Compound; Space group; Functional; Plasma frequency [eV]; RMS Fermi velocity [×10⁵ m/s]; Figure of merit ρ0λ [×10⁻¹⁶ Ω m²]; Minimum unscreened plasma frequency [eV]; Plasma frequency along the direction where it is highest [eV]; ρ × λ (best axis) [×10⁻¹⁶ Ω m²]
Mg3HfZn4; I4/mmm; r2SCAN meta-GGA; 4.62; 6.50; 16.5; 4.57; 4.72; 16.0
BaCaMg2In2; P-3m1; r2SCAN meta-GGA; 3.12; 4.93; 26.2; 2.80; 3.26; 24.6
Ga3AuSc2; #25; r2SCAN meta-GGA; 4.38; 5.09; 14.0; 3.50; 5.31; 10.2
Rh7La3P2; #65; r2SCAN meta-GGA; 3.21; 3.97; 20.1; 2.76; 3.83; 14.4
Zn4Au3PdSr2; #115; r2SCAN meta-GGA; 4.96; 6.87; 14.6; 3.73; 5.47; 11.7
Ag2Yb3; #127; r2SCAN meta-GGA; 2.45; 2.46; 22.8; 2.32; 2.69; 19.1
Zn10Cu2Zr; #69; r2SCAN meta-GGA; 5.06; 7.59; 15.6; 4.48; 5.98; 11.8
Al6PtY2Ge4; #166; r2SCAN meta-GGA; 3.78; 7.43; 26.9; 1.70; 4.47; 19.5
Y2Cu3In; Fmmm; r2SCAN meta-GGA; 4.29; 4.48; 12.9; 4.13; 4.51; 12.4
In3RhNi2Y3; #189; r2SCAN meta-GGA; 3.65; 3.21; 14.4; 3.46; 4.01; 10.9
Ga4AuAg; #123; r2SCAN meta-GGA; 7.66; 11.9; 10.3; 7.42; 7.78; 9.90
Sn2ScCa; #38; r2SCAN meta-GGA; 3.29; 3.97; 19.2; 2.00; 4.52; 10.4